Relaxed structures from a DFT study of interstitial C near the interface of SiO2 on 4H-SiC(11-20)

They can include metastable forms and reference structures, such as a clean host or a free molecule. Learned potentials proposed many of the starting structures, and made any amorphous part.

A periodic cell (C81H4O57Si106, charge +1, net moment 1 μB), relaxed in r2SCAN:
248
Lattice="10.6618 0 0 0 10.0772 0 0.455 0.5969 26.1351" pbc="T T T"
C 8.09 2.114 0.509
C 2.788 2.035 0.61
C 6.424 9.529 0.598
Si 2.793 0.125 0.662
Si 8.127 0.212 0.703
C 4.57 7.122 0.658
C 10.058 7.218 0.735
Si 6.373 7.643 0.659
Si 0.986 2.623 0.764
Si 6.328 2.732 0.769
C 0.947 4.52 0.763
C 6.369 4.607 0.821
Si 4.643 5.269 0.826
Si 9.932 5.353 0.775
C 1.078 9.501 0.762
Si 1.183 7.658 0.882
Si 9.012 2.73 2.138
Si 5.455 0.149 2.159
Si 0.119 0.167 2.228
C 5.458 2.04 2.246
Si 3.695 2.659 2.191
C 3.684 4.547 2.23
C 7.28 7.114 2.22
Si 9.058 7.774 2.233
C 3.68 9.617 2.213
C 9.01 9.66 2.225
C 0.108 2.052 2.26
C 9.041 4.621 2.261
Si 1.909 5.164 2.286
Si 7.274 5.235 2.324
Si 3.72 7.725 2.265
C 1.989 7.031 2.369
C 2.791 2.064 3.737
C 8.13 2.091 3.716
C 6.357 9.62 3.721
Si 2.799 0.17 3.762
Si 8.128 0.197 3.76
Si 1.007 2.682 3.795
Si 6.351 2.683 3.785
C 1.021 4.563 3.812
C 6.354 4.575 3.81
Si 4.587 5.205 3.799
Si 9.916 5.217 3.809
C 4.616 7.1 3.775
C 9.919 7.118 3.781
Si 1.038 7.721 3.826
Si 6.385 7.738 3.769
C 1.028 9.611 3.763
Si 0.133 0.171 5.314
Si 5.464 0.17 5.289
C 0.128 2.062 5.324
C 5.462 2.064 5.311
Si 3.684 2.685 5.298
Si 9.016 2.697 5.295
C 3.688 4.575 5.316
C 9.021 4.584 5.327
Si 1.913 5.207 5.342
Si 7.247 5.213 5.343
C 1.924 7.102 5.347
C 7.255 7.109 5.309
Si 3.7 7.728 5.317
Si 9.027 7.739 5.32
C 3.689 9.617 5.296
C 9.013 9.629 5.298
Si 2.798 0.171 6.846
Si 8.128 0.177 6.845
C 2.795 2.066 6.834
C 8.126 2.071 6.835
C 4.586 7.105 6.844
Si 6.361 7.733 6.848
C 6.352 9.621 6.831
Si 1.017 2.69 6.868
Si 6.349 2.691 6.859
C 1.024 4.579 6.87
C 6.354 4.58 6.866
Si 4.581 5.211 6.862
Si 9.912 5.215 6.866
C 9.915 7.111 6.853
Si 1.029 7.732 6.874
C 1.02 9.62 6.852
C 5.459 2.068 8.394
C 10.788 2.071 8.408
Si 3.681 2.69 8.382
Si 9.013 2.696 8.389
C 3.69 4.579 8.392
C 9.021 4.584 8.393
Si 1.915 5.213 8.41
Si 7.247 5.215 8.402
C 1.919 7.109 8.401
C 7.25 7.109 8.381
Si 3.694 7.73 8.384
Si 9.025 7.736 8.393
C 3.684 9.618 8.381
C 9.013 9.624 8.382
Si 5.46 10.251 8.383
Si 10.79 10.254 8.398
C 2.787 2.064 9.909
C 8.119 2.072 9.926
Si 6.344 2.694 9.943
C 1.029 4.583 9.947
C 6.359 4.582 9.937
Si 4.584 5.211 9.934
Si 9.916 5.216 9.928
C 4.59 7.104 9.905
C 9.921 7.111 9.923
Si 1.031 7.737 9.939
Si 6.365 7.735 9.92
C 1.012 9.628 9.937
C 6.345 9.624 9.921
Si 2.79 10.249 9.926
Si 8.122 10.254 9.925
Si 1.012 2.696 9.959
Si 3.666 2.688 11.444
C 7.279 7.112 11.445
Si 3.702 7.721 11.438
C 5.442 2.074 11.486
C 10.772 2.088 11.522
Si 9.001 2.7 11.468
C 3.695 4.57 11.468
C 9.034 4.587 11.46
Si 1.929 5.218 11.486
Si 7.257 5.215 11.47
C 1.928 7.112 11.465
Si 9.05 7.743 11.465
C 3.676 9.611 11.464
C 9.005 9.63 11.46
Si 5.441 10.259 11.463
Si 10.781 10.266 11.485
C 2.735 2.044 12.927
C 4.648 7.045 12.908
C 8.081 2.055 12.999
Si 6.328 2.698 13.042
C 6.377 4.579 13.024
Si 4.597 5.169 13.014
Si 9.951 5.24 12.977
C 9.953 7.123 13.007
Si 6.383 7.747 12.958
Si 1.072 7.752 13.019
C 0.996 9.629 13.021
C 6.303 9.639 12.995
Si 2.763 10.241 13.002
Si 8.083 10.235 12.996
Si 1.015 2.735 13.08
C 1.081 4.63 13.057
Si 8.967 2.742 14.449
Si 3.858 7.686 14.412
Si 3.561 2.608 14.453
C 9.037 4.62 14.482
Si 7.291 5.309 14.5
C 2.074 7.214 14.538
C 7.263 7.169 14.501
Si 9.022 7.711 14.535
C 3.716 9.531 14.497
C 8.985 9.566 14.477
Si 10.694 10.226 14.528
C 5.353 2.049 14.584
C 10.711 2.044 14.61
C 3.724 4.509 14.603
Si 1.989 5.335 14.611
Si 5.449 10.229 14.592
H 8.492 9.942 15.382
H 2.862 2.092 15.647
O 4.764 7.267 15.744
O 0.958 5.054 15.836
O 3.057 9.478 15.821
O 6.2 9.475 15.846
O 5.468 2.703 15.888
O 6.444 5.01 15.865
Si 10.012 5.32 15.925
O 9.703 6.931 15.858
O 0.557 9.471 15.879
O 0.304 2.429 16.027
O 8.417 2.356 15.961
Si 4.991 4.304 16.001
Si 6.302 7.828 15.973
Si 1.776 8.406 15.97
Si 9.636 2.815 16.96
O 9.582 4.437 17.228
O 1.634 7.58 17.341
O 4.387 4.651 17.445
O 6.968 7.503 17.418
O 9.567 2.083 18.364
Si 1.73 7.762 18.939
Si 7.214 8.119 18.906
Si 4.555 4.274 18.998
O 8.625 8.932 18.964
O 3.984 2.804 19.232
O 3.322 7.97 19.174
O 5.876 8.99 19.212
O 0.659 8.916 19.348
O 6.11 4.274 19.418
O 3.666 10.409 19.392
O 1.396 6.454 19.848
Si 4.368 9.027 19.786
Si 9.283 2.115 19.95
O 3.749 5.296 19.924
Si 9.864 9.225 19.992
Si 3.276 1.688 20.117
O 7.375 7.017 20.07
O 1.697 1.993 20.198
O 7.739 2.415 20.291
O 9.729 0.674 20.483
O 10.165 3.225 20.726
Si 6.825 3.663 20.736
Si 2.468 5.696 20.812
Si 0.992 2.968 21.277
O 1.761 4.381 21.43
O 7.662 4.843 21.428
O 9.766 8.396 21.372
O 4.41 8.798 21.388
Si 7.207 6.381 21.543
O 3.739 1.601 21.663
O 5.73 3.211 21.83
O 3.023 6.624 22.03
O 5.668 6.581 21.988
Si 4.374 7.484 22.323
Si 4.967 2.023 22.59
O 8.139 6.993 22.722
O 0.996 2.252 22.753
Si 9.039 8.331 22.801
O 5.947 0.8 22.902
O 8.067 9.567 23.141
Si 7.209 0.623 23.894
O 8.034 2.023 23.919
O 4.405 7.99 23.868
O 4.394 2.517 24.02
O 10.016 3.74 24.024
O 10.172 8.251 23.966
Si 0.81 3.067 24.132
O 4.975 5.434 24.233
O 2.207 3.928 24.316
O 7.591 4.563 24.446
Si 8.621 3.288 24.733
Si 3.549 3.357 25.063
C 4.54 5.023 25.257
Si 3.975 8.384 25.358
Si 10.318 8.969 25.396
O 6.479 10.456 25.358
Si 7.799 5.806 25.495
O 7.468 7.425 25.466
O 0.993 9.937 25.525
O 3.873 10.011 25.504
O 9.174 10.114 25.524
O 0.732 2.429 25.63
H 5.968 2.955 25.73
O 9.403 5.644 25.664
O 2.507 7.73 25.705
H 1.92 5.501 26.016

A periodic cell (C81H4O57Si106, charge +1, net moment 1 μB), relaxed in r2SCAN:
248
Lattice="10.6618 0 0 0 10.0772 0 0.455 0.5969 26.1351" pbc="T T T"
C 8.133 2.076 0.529
Si 2.812 0.166 0.626
C 2.842 2.087 0.589
C 4.564 7.089 0.623
C 6.396 9.612 0.634
Si 8.132 0.197 0.75
C 0.927 4.526 0.748
C 6.347 4.59 0.742
Si 4.58 5.195 0.69
Si 9.903 5.333 0.737
C 10.054 7.202 0.714
Si 6.302 7.751 0.652
Si 1.036 2.631 0.766
Si 6.34 2.695 0.757
C 1.094 9.509 0.752
Si 1.178 7.663 0.884
Si 9.037 2.722 2.141
C 7.27 7.122 2.141
Si 0.138 0.17 2.227
Si 5.442 0.19 2.182
Si 3.707 2.685 2.187
C 3.694 4.567 2.213
C 9.028 4.618 2.232
Si 7.256 5.229 2.247
Si 3.725 7.721 2.244
Si 9.058 7.764 2.217
C 3.681 9.626 2.193
C 9.03 9.646 2.239
C 0.133 2.053 2.255
C 5.473 2.065 2.264
Si 1.912 5.164 2.268
C 1.991 7.034 2.359
C 2.806 2.066 3.734
C 8.145 2.089 3.714
Si 6.383 7.74 3.74
C 6.365 9.623 3.714
Si 2.807 0.172 3.752
Si 8.138 0.195 3.766
Si 1.024 2.682 3.793
Si 6.366 2.698 3.783
C 1.024 4.563 3.799
C 6.362 4.59 3.771
Si 4.585 5.207 3.767
Si 9.915 5.211 3.786
C 4.619 7.106 3.758
C 9.919 7.111 3.764
Si 1.043 7.72 3.818
C 1.036 9.609 3.761
Si 0.142 0.169 5.311
Si 5.474 0.172 5.287
C 0.139 2.06 5.32
C 5.477 2.067 5.309
Si 3.696 2.688 5.292
Si 9.028 2.694 5.293
C 3.697 4.578 5.302
C 9.026 4.582 5.313
Si 1.92 5.204 5.331
Si 7.251 5.213 5.314
C 1.928 7.1 5.338
C 7.26 7.11 5.282
Si 3.706 7.728 5.305
Si 9.032 7.735 5.309
C 3.698 9.617 5.288
C 9.023 9.625 5.299
Si 2.807 0.169 6.84
Si 8.137 0.173 6.844
C 2.806 2.064 6.83
C 8.137 2.068 6.834
C 6.363 4.58 6.849
Si 4.587 5.207 6.849
C 4.592 7.102 6.834
C 9.919 7.106 6.844
Si 6.366 7.729 6.834
C 1.029 9.616 6.848
C 6.36 9.617 6.827
Si 1.028 2.687 6.864
Si 6.36 2.689 6.855
C 1.031 4.575 6.863
Si 9.917 5.21 6.855
Si 1.036 7.727 6.868
C 5.469 2.064 8.392
C 10.798 2.065 8.405
Si 3.69 2.685 8.379
Si 9.022 2.689 8.388
C 3.698 4.574 8.386
C 9.029 4.578 8.387
Si 1.922 5.206 8.404
Si 7.253 5.208 8.391
C 1.925 7.102 8.397
C 7.255 7.104 8.372
Si 3.701 7.724 8.377
Si 9.031 7.729 8.387
C 3.692 9.613 8.377
C 9.022 9.617 8.381
Si 5.469 10.245 8.381
Si 10.799 10.248 8.395
C 2.796 2.056 9.908
C 8.129 2.063 9.927
Si 6.352 2.685 9.943
C 1.036 4.574 9.944
C 6.367 4.574 9.932
Si 4.59 5.201 9.93
Si 9.922 5.206 9.926
C 4.595 7.095 9.901
C 9.926 7.102 9.922
Si 1.036 7.727 9.936
Si 6.37 7.725 9.916
C 1.019 9.619 9.935
C 6.352 9.615 9.921
Si 2.798 10.24 9.923
Si 8.13 10.245 9.924
Si 1.022 2.687 9.957
Si 3.675 2.676 11.444
C 7.282 7.101 11.448
Si 3.708 7.709 11.435
C 5.452 2.063 11.489
C 10.781 2.077 11.52
Si 9.01 2.687 11.472
C 3.702 4.558 11.468
C 9.039 4.575 11.462
Si 1.934 5.206 11.485
Si 7.261 5.203 11.47
C 1.931 7.1 11.466
Si 9.053 7.731 11.466
C 3.683 9.599 11.463
C 9.012 9.618 11.461
Si 5.448 10.247 11.465
Si 10.788 10.254 11.483
C 2.743 2.03 12.927
C 4.65 7.03 12.909
C 8.091 2.042 13.007
C 6.382 4.565 13.028
Si 4.601 5.153 13.016
Si 9.953 5.224 12.982
C 9.953 7.107 13.014
Si 1.072 7.738 13.019
Si 6.385 7.734 12.964
C 1.002 9.615 13.02
C 6.308 9.624 13.002
Si 2.77 10.227 13.001
Si 8.088 10.221 12.997
Si 1.024 2.72 13.077
Si 6.336 2.681 13.052
C 1.085 4.616 13.06
Si 3.853 7.671 14.406
Si 3.571 2.586 14.456
Si 8.977 2.722 14.461
C 9.039 4.601 14.494
Si 7.29 5.29 14.508
C 2.071 7.2 14.543
C 7.261 7.151 14.518
Si 9.021 7.694 14.543
C 3.724 9.513 14.496
C 8.989 9.55 14.479
Si 10.697 10.213 14.522
C 5.361 2.031 14.586
C 10.722 2.029 14.607
C 3.727 4.492 14.61
Si 1.991 5.318 14.614
Si 5.454 10.21 14.601
H 8.495 9.931 15.381
H 2.869 2.071 15.647
O 4.746 7.241 15.747
O 0.961 5.044 15.844
O 3.06 9.469 15.824
O 5.47 2.688 15.903
O 6.441 4.999 15.876
Si 10.014 5.298 15.934
O 9.696 6.911 15.874
O 6.196 9.442 15.861
O 0.557 9.465 15.879
O 8.45 2.326 15.986
O 0.338 2.408 16.025
Si 4.992 4.281 16.008
Si 6.28 7.793 15.986
Si 1.778 8.405 15.963
Si 9.682 2.782 16.969
O 9.605 4.404 17.244
O 1.627 7.611 17.357
O 4.391 4.622 17.465
O 6.879 7.442 17.473
O 9.661 2.037 18.38
Si 7.096 8.138 18.923
Si 4.59 4.277 19.017
Si 1.685 7.751 18.951
O 8.556 8.85 18.955
O 5.79 9.074 19.13
O 4.194 2.748 19.285
O 3.263 7.979 19.256
O 6.143 4.455 19.448
O 0.577 8.857 19.415
O 3.593 10.4 19.608
O 1.346 6.41 19.803
Si 4.34 9.02 19.841
Si 9.3 2.073 19.949
O 3.681 5.214 19.949
Si 9.764 9.149 20.002
Si 3.352 1.762 20.218
O 1.782 2.121 20.203
O 7.769 2.512 20.202
O 7.141 7.204 20.27
O 9.615 0.593 20.508
Si 6.902 3.764 20.703
O 10.167 3.133 20.796
Si 2.4 5.684 20.803
Si 1.01 2.978 21.33
O 7.748 4.965 21.425
O 9.56 8.246 21.363
O 4.574 8.664 21.405
O 1.659 4.442 21.502
Si 7.038 6.382 21.629
O 3.778 1.784 21.776
O 5.832 3.326 21.806
O 2.929 6.661 21.994
O 5.543 6.346 22.191
Si 4.309 7.404 22.375
Si 5.026 2.244 22.669
O 1.086 2.241 22.785
Si 8.993 8.43 22.838
O 5.96 0.985 22.981
O 7.885 7.103 23.02
O 7.951 9.592 23.056
Si 7.219 0.669 23.928
O 8.332 1.835 23.885
O 4.363 7.933 23.889
O 10.141 8.311 23.948
O 4.551 2.886 24.053
O 10.123 3.733 24.067
Si 0.938 3.086 24.156
O 2.265 4.012 24.331
O 7.631 4.185 24.382
C 7.251 6.96 24.423
Si 8.795 3.092 24.763
Si 3.663 3.663 25.134
O 7.375 8.044 25.177
Si 7.748 5.465 25.338
Si 3.945 8.368 25.374
Si 10.324 8.981 25.422
O 6.495 10.599 25.398
O 4.329 5.107 25.504
O 0.983 9.954 25.516
O 3.883 10.004 25.48
O 0.816 2.411 25.629
O 9.335 5.653 25.628
O 9.149 10.078 25.567
O 2.471 7.74 25.694
H 5.995 2.846 25.76
H 1.916 5.513 26.014

A periodic cell (C81H4O57Si106, charge +2), relaxed in r2SCAN:
248
Lattice="10.6618 0 0 0 10.0772 0 0.455 0.5969 26.1351" pbc="T T T"
C 2.749 2.058 0.532
Si 2.795 0.131 0.615
C 8.202 2.062 0.617
Si 6.468 2.832 0.641
C 6.399 9.567 0.648
C 0.901 4.525 0.736
Si 4.575 5.203 0.738
C 4.542 7.084 0.654
C 10.045 7.202 0.739
Si 6.31 7.689 0.699
Si 8.118 0.129 0.831
Si 0.978 2.648 0.755
C 6.375 4.671 0.834
Si 9.886 5.346 0.756
C 1.075 9.506 0.755
Si 1.174 7.657 0.891
C 5.47 2.076 2.06
Si 3.676 2.68 2.143
Si 5.436 0.178 2.155
C 0.124 2.047 2.243
Si 9.046 2.735 2.23
C 3.67 4.556 2.217
C 7.267 7.144 2.226
C 3.67 9.629 2.186
Si 0.141 0.155 2.25
C 9.026 4.627 2.261
Si 1.895 5.166 2.284
Si 7.26 5.264 2.344
Si 3.711 7.719 2.258
Si 9.058 7.757 2.262
C 9.04 9.634 2.286
C 1.977 7.033 2.368
C 2.813 2.063 3.708
C 8.126 2.09 3.73
Si 6.351 2.706 3.731
C 6.346 9.646 3.714
Si 2.805 0.17 3.757
Si 8.125 0.194 3.798
Si 1.031 2.683 3.795
C 1.018 4.561 3.805
C 6.343 4.587 3.8
Si 4.568 5.211 3.786
Si 9.917 5.218 3.818
C 4.607 7.109 3.768
C 9.92 7.111 3.792
Si 1.038 7.72 3.838
Si 6.37 7.755 3.781
C 1.036 9.61 3.771
Si 0.134 0.171 5.325
Si 5.459 0.179 5.291
C 0.131 2.063 5.307
C 5.463 2.072 5.259
Si 3.687 2.694 5.287
Si 9.016 2.702 5.314
C 3.685 4.581 5.307
C 9.015 4.586 5.324
Si 1.913 5.208 5.346
Si 7.238 5.218 5.346
C 1.922 7.102 5.348
C 7.249 7.116 5.305
Si 3.697 7.731 5.321
Si 9.022 7.738 5.335
C 3.689 9.62 5.288
C 9.014 9.629 5.313
Si 2.797 0.174 6.846
C 2.797 2.068 6.817
C 8.125 2.072 6.835
Si 6.35 2.696 6.842
C 4.583 7.107 6.84
C 6.348 9.627 6.825
Si 8.126 0.178 6.86
Si 1.019 2.692 6.867
C 1.021 4.579 6.865
C 6.35 4.583 6.859
Si 4.576 5.214 6.862
Si 9.909 5.216 6.872
C 9.912 7.111 6.856
Si 1.027 7.732 6.882
Si 6.355 7.737 6.855
C 1.02 9.621 6.851
C 5.458 2.07 8.373
C 10.788 2.071 8.398
Si 3.68 2.692 8.377
Si 9.012 2.697 8.395
C 3.688 4.58 8.386
C 9.018 4.584 8.391
Si 1.913 5.213 8.413
Si 7.244 5.215 8.405
C 1.917 7.108 8.4
C 7.247 7.111 8.379
Si 3.692 7.731 8.387
Si 9.022 7.736 8.401
C 3.683 9.619 8.375
C 9.013 9.624 8.385
Si 5.457 10.253 8.384
Si 10.789 10.254 8.403
C 2.787 2.064 9.899
C 8.118 2.071 9.921
Si 6.343 2.693 9.937
C 1.026 4.582 9.944
C 6.357 4.581 9.933
Si 4.581 5.21 9.935
Si 9.914 5.215 9.933
C 4.588 7.103 9.902
C 9.919 7.11 9.924
Si 1.029 7.736 9.943
Si 6.362 7.734 9.924
C 1.011 9.627 9.935
C 6.343 9.624 9.917
Si 2.789 10.248 9.926
Si 8.12 10.253 9.93
Si 1.013 2.695 9.957
Si 3.666 2.686 11.44
C 7.276 7.11 11.445
Si 3.7 7.718 11.44
C 5.442 2.072 11.476
C 10.771 2.086 11.512
Si 9.001 2.697 11.466
C 3.693 4.567 11.464
C 9.031 4.585 11.459
Si 1.927 5.216 11.489
Si 7.254 5.213 11.473
C 1.926 7.109 11.465
Si 9.047 7.741 11.47
C 3.675 9.608 11.457
C 9.005 9.627 11.459
Si 5.439 10.257 11.463
Si 10.78 10.264 11.486
C 2.732 2.04 12.917
C 4.646 7.041 12.908
C 8.08 2.052 12.988
Si 6.327 2.693 13.041
C 6.374 4.575 13.025
Si 4.594 5.164 13.015
Si 9.947 5.238 12.98
C 9.95 7.119 13.011
Si 1.069 7.749 13.022
Si 6.38 7.744 12.962
C 0.996 9.625 13.018
C 6.303 9.635 12.992
Si 2.763 10.238 12.998
Si 8.081 10.232 12.996
Si 1.016 2.731 13.073
C 1.077 4.627 13.058
Si 3.562 2.596 14.446
Si 8.965 2.737 14.435
Si 3.855 7.684 14.41
C 9.032 4.615 14.485
Si 7.283 5.305 14.507
C 2.071 7.211 14.542
C 7.258 7.165 14.508
Si 9.018 7.707 14.541
C 3.721 9.526 14.487
C 8.983 9.562 14.477
Si 10.691 10.223 14.524
C 5.352 2.042 14.568
C 10.709 2.04 14.594
C 3.719 4.502 14.6
Si 1.986 5.331 14.614
Si 5.447 10.226 14.589
H 8.49 9.943 15.379
H 2.86 2.082 15.638
O 0.955 5.055 15.843
O 4.755 7.266 15.75
O 3.056 9.49 15.812
O 6.197 9.47 15.847
O 8.416 2.344 15.947
O 5.47 2.695 15.882
O 6.43 5.015 15.874
Si 10.009 5.312 15.928
O 9.696 6.924 15.867
O 0.553 9.472 15.879
O 0.31 2.429 16.01
Si 4.986 4.285 15.992
Si 6.293 7.823 15.978
Si 1.782 8.42 15.961
Si 9.64 2.801 16.934
O 9.583 4.418 17.232
O 4.36 4.59 17.446
O 6.947 7.495 17.44
O 1.679 7.622 17.355
O 9.575 2.035 18.327
Si 1.757 7.784 18.946
Si 7.193 8.141 18.911
Si 4.598 4.235 18.986
O 8.638 8.894 18.976
O 5.878 9.068 19.167
O 4.256 2.694 19.285
O 3.354 7.928 19.252
O 6.153 4.408 19.391
O 0.68 8.93 19.38
O 3.611 10.346 19.559
O 1.391 6.466 19.829
Si 4.412 8.993 19.835
Si 9.28 2.098 19.9
O 3.679 5.147 19.931
Si 9.871 9.219 19.994
Si 3.398 1.701 20.185
O 1.848 2.144 20.172
O 7.743 2.445 20.247
O 7.254 7.111 20.162
O 9.718 0.671 20.484
O 10.185 3.213 20.649
Si 6.877 3.733 20.668
Si 2.453 5.714 20.794
Si 1.012 3.041 21.199
O 7.766 4.87 21.378
O 9.754 8.402 21.387
O 4.613 8.69 21.421
O 1.656 4.489 21.5
Si 7.212 6.368 21.586
O 3.842 1.622 21.756
O 5.761 3.35 21.782
O 3.052 6.623 22.001
O 5.692 6.39 22.162
Si 4.434 7.391 22.363
Si 5.047 2.193 22.628
O 1.054 2.338 22.697
O 8.15 6.978 22.77
Si 9.042 8.32 22.813
O 6.189 1.14 23.033
O 8.039 9.531 23.189
O 4.426 7.882 23.909
Si 7.397 0.673 23.997
O 4.482 2.806 24.032
H 6.633 3.041 23.991
Si 0.934 3.3 23.959
O 10.074 3.885 24.012
O 10.173 8.261 23.98
O 8.528 1.898 24.082
O 2.269 4.086 24.339
O 7.169 4.856 24.361
C 6.783 3.728 24.797
Si 9.461 2.772 25.082
Si 3.65 3.632 25.123
O 6.559 0.606 25.437
Si 3.959 8.345 25.365
Si 10.317 8.949 25.42
O 0.553 2.517 25.487
O 4.423 5.011 25.533
O 7.461 7.566 25.476
O 0.942 9.984 25.531
O 3.895 9.988 25.474
O 9.309 5.631 25.631
Si 7.744 5.979 25.572
O 9.132 10.053 25.615
O 2.466 7.747 25.693
H 1.89 5.529 26.011

A periodic cell (C81H4O57Si106, charge +2), relaxed in r2SCAN:
248
Lattice="10.6618 0 0 0 10.0772 0 0.455 0.5969 26.1351" pbc="T T T"
Si 2.8 0.155 0.609
C 2.829 2.077 0.567
C 8.127 2.076 0.572
C 6.399 9.555 0.649
Si 4.562 5.197 0.698
C 4.552 7.086 0.651
C 10.05 7.21 0.738
Si 6.32 7.684 0.723
C 1.079 9.511 0.745
Si 8.121 0.169 0.751
Si 1.028 2.631 0.759
Si 6.354 2.72 0.77
C 0.942 4.526 0.768
C 6.354 4.606 0.78
Si 9.94 5.347 0.777
Si 1.178 7.668 0.879
Si 0.133 0.167 2.224
Si 5.435 0.169 2.179
C 5.463 2.056 2.248
Si 3.693 2.677 2.172
Si 9.043 2.722 2.167
C 3.691 4.559 2.224
C 7.27 7.115 2.238
Si 3.714 7.719 2.249
Si 9.056 7.764 2.242
C 3.669 9.624 2.191
C 9.023 9.647 2.249
C 0.132 2.053 2.257
C 9.034 4.618 2.258
Si 1.914 5.168 2.282
Si 7.266 5.234 2.312
C 1.982 7.036 2.367
Si 2.8 0.171 3.748
C 2.801 2.064 3.732
C 8.137 2.089 3.726
C 6.355 9.625 3.729
Si 8.129 0.194 3.773
Si 1.02 2.682 3.793
Si 6.356 2.687 3.783
C 1.023 4.563 3.812
C 6.348 4.575 3.8
Si 4.575 5.208 3.774
Si 9.92 5.215 3.807
C 4.61 7.106 3.773
C 9.919 7.112 3.787
Si 1.039 7.722 3.824
Si 6.375 7.74 3.782
C 1.029 9.611 3.764
Si 0.135 0.171 5.311
Si 5.462 0.172 5.292
C 0.132 2.062 5.322
C 5.465 2.065 5.311
Si 3.686 2.689 5.288
Si 9.021 2.696 5.299
C 3.69 4.579 5.31
C 9.02 4.583 5.327
Si 1.916 5.209 5.336
Si 7.249 5.217 5.332
C 1.923 7.103 5.348
C 7.255 7.109 5.316
Si 3.698 7.73 5.31
Si 9.027 7.738 5.322
C 3.688 9.618 5.291
C 9.015 9.627 5.307
Si 2.798 0.173 6.838
Si 8.129 0.176 6.847
C 2.797 2.067 6.829
C 8.127 2.071 6.84
Si 4.579 5.213 6.85
C 4.585 7.106 6.842
Si 6.358 7.734 6.85
C 6.352 9.621 6.835
Si 1.019 2.691 6.86
Si 6.352 2.692 6.852
C 1.024 4.579 6.869
C 6.353 4.579 6.86
Si 9.914 5.216 6.862
C 9.915 7.11 6.857
Si 1.03 7.733 6.871
C 1.021 9.62 6.851
C 5.458 2.068 8.392
C 10.788 2.07 8.404
Si 3.68 2.692 8.37
Si 9.014 2.696 8.386
C 3.69 4.58 8.388
C 9.021 4.583 8.394
Si 1.916 5.215 8.402
Si 7.249 5.217 8.392
C 1.92 7.109 8.401
C 7.251 7.109 8.383
Si 3.695 7.731 8.378
Si 9.026 7.736 8.392
C 3.685 9.619 8.378
C 9.015 9.624 8.385
Si 5.46 10.25 8.38
Si 10.791 10.254 8.393
C 2.785 2.064 9.902
C 8.119 2.07 9.929
Si 1.01 2.698 9.946
Si 6.346 2.695 9.93
C 1.029 4.583 9.944
C 6.358 4.58 9.935
Si 4.583 5.213 9.922
Si 9.917 5.217 9.925
C 4.591 7.104 9.904
C 9.923 7.11 9.926
Si 1.032 7.736 9.935
Si 6.366 7.733 9.917
C 1.013 9.628 9.935
C 6.347 9.622 9.922
Si 2.79 10.248 9.918
Si 8.124 10.252 9.923
Si 3.664 2.69 11.425
C 7.281 7.109 11.446
Si 3.703 7.72 11.432
C 5.439 2.07 11.481
C 10.771 2.087 11.515
Si 8.999 2.701 11.463
C 3.695 4.57 11.461
C 9.034 4.585 11.462
Si 1.927 5.22 11.477
Si 7.261 5.215 11.462
C 1.93 7.112 11.465
Si 9.053 7.741 11.465
C 3.679 9.61 11.46
C 9.008 9.628 11.46
Si 5.443 10.253 11.458
Si 10.782 10.264 11.478
C 2.735 2.041 12.914
C 4.65 7.048 12.908
C 8.077 2.05 13.012
Si 6.329 2.699 13.013
C 6.375 4.572 13.025
Si 4.598 5.169 13.001
Si 9.949 5.24 12.98
C 9.954 7.122 13.012
Si 6.39 7.739 12.959
Si 1.074 7.753 13.016
C 0.999 9.629 13.015
C 6.309 9.633 12.992
Si 2.765 10.24 12.991
Si 8.09 10.23 12.997
Si 1.011 2.739 13.059
C 1.081 4.632 13.054
Si 3.543 2.618 14.434
Si 3.868 7.679 14.416
Si 8.972 2.742 14.459
C 9.038 4.619 14.491
Si 7.291 5.303 14.508
C 2.081 7.227 14.54
C 7.263 7.162 14.508
Si 9.026 7.707 14.542
C 3.715 9.544 14.502
C 8.988 9.565 14.479
Si 10.701 10.227 14.519
C 5.35 2.036 14.604
C 10.723 2.046 14.589
C 3.723 4.507 14.584
Si 1.989 5.34 14.603
Si 5.478 10.21 14.59
H 8.504 9.946 15.387
H 2.873 2.093 15.641
O 4.763 7.265 15.75
O 0.966 5.072 15.834
O 3.067 9.496 15.808
O 6.208 9.463 15.85
O 5.5 2.699 15.855
O 6.428 4.998 15.868
Si 10.018 5.322 15.935
O 9.705 6.932 15.865
O 0.568 9.49 15.875
O 8.463 2.34 15.981
O 0.35 2.443 15.982
Si 4.968 4.31 15.99
Si 6.306 7.815 15.985
Si 1.779 8.423 15.979
Si 9.703 2.804 16.958
O 9.612 4.424 17.233
O 4.291 4.602 17.404
O 6.96 7.48 17.426
O 1.648 7.616 17.355
O 9.737 2.048 18.346
Si 7.178 8.132 18.907
Si 4.502 4.276 18.971
Si 1.712 7.788 18.961
O 8.603 8.914 18.961
O 3.292 8.018 19.223
O 5.848 9.024 19.153
O 3.918 2.828 19.281
O 6.084 4.293 19.272
O 0.62 8.918 19.371
O 3.7 10.435 19.519
O 1.376 6.459 19.833
Si 4.383 9.031 19.833
Si 9.322 2.106 19.907
O 3.746 5.342 19.89
Si 9.822 9.216 20.01
O 7.761 2.438 20.074
O 7.268 7.067 20.11
Si 3.258 1.71 20.21
O 1.666 1.96 20.238
O 9.68 0.664 20.497
Si 6.825 3.647 20.557
O 10.147 3.214 20.745
Si 2.456 5.706 20.789
Si 0.98 2.975 21.29
O 7.655 4.817 21.288
O 1.762 4.384 21.391
O 9.684 8.384 21.384
O 4.531 8.719 21.414
Si 7.163 6.332 21.533
O 5.719 3.118 21.59
O 3.673 1.666 21.776
O 3 6.627 22.015
O 5.639 6.43 22.07
Si 4.383 7.41 22.352
Si 4.955 2.143 22.611
O 8.117 6.907 22.73
O 1.006 2.305 22.78
Si 8.968 8.29 22.816
O 5.912 0.918 23
O 7.93 9.475 23.167
O 6.522 4.412 23.622
Si 7.176 0.594 23.938
O 4.425 7.886 23.899
O 8.153 1.909 23.96
O 4.48 2.852 23.985
O 10.11 8.241 23.973
Si 0.88 3.136 24.147
O 10.028 3.754 24.072
O 2.221 4.044 24.338
C 7.419 4.553 24.358
Si 8.768 3.097 24.853
Si 3.639 3.651 25.093
Si 3.962 8.353 25.36
Si 10.3 8.958 25.401
O 6.461 10.478 25.414
O 4.347 5.069 25.511
O 7.516 7.57 25.529
O 0.959 9.945 25.518
O 3.869 9.989 25.47
O 0.759 2.452 25.622
Si 7.813 5.98 25.569
O 9.138 10.083 25.557
H 6.065 2.884 25.711
O 9.38 5.632 25.66
O 2.48 7.735 25.699
H 1.925 5.524 26.034
